{"compound": "4% biaxially tensile-strained free-standing ML 2H-WSe2 containing one Ta_W defect", "method": "rev-vdW-DF2", "thermodynamically stable charge state with the Fermi level at mid-gap [e]": -1}
{"compound": "1T-ZrSe2 (monolayer, free-standing), defect: Pt adatom", "method": "hybrid DFT (HSE06)", "thermodynamically stable charge state with the Fermi level at mid-gap [e]": 0.00, "sole stable charge state [e]": 0.00}
{"compound": "an adatom of S on free-standing monolayer 1T-PtSe2", "method": "r2SCAN+rVV10", "thermodynamically stable charge state with the Fermi level at mid-gap [e]": 0.00}
{"compound": "Ga adatom on free-standing monolayer 2H-MoTe2", "method": "r2SCAN+rVV10", "thermodynamically stable charge state with the Fermi level at mid-gap [e]": 1}
{"compound": "complex of substitutional Si_B and a neighboring H adatom in an isolated h-BN monolayer", "method": "hybrid DFT (HSE06)", "thermodynamically stable charge state with the Fermi level at mid-gap [e]": 0.00, "sole stable charge state [e]": 0.00}
{"compound": "Si_Sn in free-standing puckered monolayer SnS", "method": "r2SCAN+rVV10", "thermodynamically stable charge state with the Fermi level at mid-gap [e]": 0.00}
{"compound": "Cr_Mo–H_ad complex in free-standing monolayer 2H-MoSe2", "method": "dielectric-dependent range-separated hybrid r2SCAN", "thermodynamically stable charge state with the Fermi level at mid-gap [e]": 0.00, "most positive stable charge state [e]": 1, "stable charge state, min. [e]": -1}
{"compound": "OH on Sb's site in free-standing monolayer antimonene (buckled honeycomb)", "method": "dielectric-dependent range-separated hybrid r2SCAN", "thermodynamically stable charge state with the Fermi level at mid-gap [e]": 0.00, "most positive stable charge state [e]": 1, "stable charge state, min. [e]": -1}
{"compound": "vacancy of Pd in free-standing monolayer PdS2 (pentagonal)", "method": "r2SCAN+rVV10", "thermodynamically stable charge state with the Fermi level at mid-gap [e]": 0.00}
{"compound": "Sb_Se in free-standing monolayer 1T-SnSe2", "method": "hybrid DFT (HSE06)", "remark": "a charge is only barely stable", "thermodynamically stable charge state with the Fermi level at mid-gap [e]": 1, "most positive stable charge state [e]": 1, "stable charge state, min. [e]": -1}
{"compound": "an adatom of Cl on free-standing monolayer 2H-WTe2", "method": "hybrid DFT (HSE06)", "remark": "a further charge may be stable", "thermodynamically stable charge state with the Fermi level at mid-gap [e]": -1, "most positive stable charge state [e]": 1, "stable charge state, min. [e]": -1}
{"compound": "1T-SnS2 (monolayer, free-standing), defect: Co adatom", "method": "r2SCAN+rVV10", "thermodynamically stable charge state with the Fermi level at mid-gap [e]": 1}
{"compound": "Ca adatom on free-standing monolayer 2H-WS2", "method": "dielectric-dependent range-separated hybrid r2SCAN", "thermodynamically stable charge state with the Fermi level at mid-gap [e]": 1, "most positive stable charge state [e]": 2, "stable charge state, min. [e]": 0.00}
{"compound": "Ti_Mo in free-standing monolayer 2H-MoS2 under 2% biaxial compressive strain", "method": "rev-vdW-DF2", "thermodynamically stable charge state with the Fermi level at mid-gap [e]": -1}
{"compound": "Si_Se in free-standing monolayer penta-PdSe2", "method": "r2SCAN+rVV10", "thermodynamically stable charge state with the Fermi level at mid-gap [e]": 0.00}
{"compound": "corundum-type Ga2O3", "system": "Si_O, atoms exchanged with reservoirs of the pure elements", "method": "r2SCAN with HSE06 band edges", "remark": "an unsure finite-size correction; not checked against measurements", "equilibrium charge state for a mid-gap Fermi level [e]": 4}
{"compound": "Fe_Zr in free-standing monolayer 1T-ZrS2", "method": "dielectric-dependent range-separated hybrid r2SCAN", "thermodynamically stable charge state with the Fermi level at mid-gap [e]": -1, "most positive stable charge state [e]": 1, "stable charge state, min. [e]": -2}